Computed values

Compound  Symmetry  Case  Method  Result
ordered In0.5Ga0.5P  Pmn2_1  +2% [100] uniaxial strain  MACE-MPA-0+D3(BJ) (machine-learned potential)  atomic volume 23.2 A^3/atom
Pb3CdSeTe3  Pmmm  -3.6% uniaxial strain along [010]  LDA  σ (uniaxial, tension positive) -5.543 GPa